Simulation summary

At the B2GP-PLYP-D3(BJ)//ωB97X-D3(BJ) level, the dipolar dissociation (DD) channel e⁻ + GaH3(OH2) → H⁻ + [GaH2(OH2)]⁺ + e⁻ (gas phase) (remark: not checked against measurements) shows a thermodynamic threshold energy at 0 K of 8.65 eV.